Cs2Pb2ICl5 in Amm2 by r2SCAN+rVV10 → closest Pb–Cl contact distance 2.80 Å, closest Pb–I contact distance 3.17 Å, closest Cs–Cl contact distance 3.47 Å
orthorhombic BaAu10Sn in Pmmm by r2SCAN → distance between nearest gold atoms 2.78 Å, closest Au–Sn contact distance 2.94 Å, closest Ba–Au contact distance 3.35 Å
La4BiSe2S in Imma by r2SCAN+rVV10 → closest La–Se contact distance 3.00 Å, closest La–S contact distance 3.02 Å, closest La–Bi contact distance 3.18 Å
triclinic C12H16NiO2S8 in P-1 by r2SCAN+rVV10 → closest H–C contact distance 1.09 Å, distance between nearest carbon atoms 1.39 Å, closest C–O contact distance 1.41 Å, closest C–S contact distance 1.70 Å, closest Ni–S contact distance 2.12 Å
NaAgSnCl6 in P-31c by r2SCAN+rVV10 → closest Sn–Cl contact distance 2.46 Å, closest Ag–Cl contact distance 2.73 Å, closest Na–Cl contact distance 2.73 Å
monoclinic NaCuBr4 in P2_1/c by r2SCAN+rVV10 → closest Cu–Br contact distance 2.33 Å, closest Na–Br contact distance 2.88 Å
orthorhombic LaMn2SiC in Cmcm by r2SCAN → closest Mn–C contact distance 1.90 Å, closest Mn–Si contact distance 2.52 Å, closest La–C contact distance 2.74 Å
orthorhombic LaHf4N6 in Cmcm by r2SCAN → closest Hf–N contact distance 2.04 Å, closest La–N contact distance 2.46 Å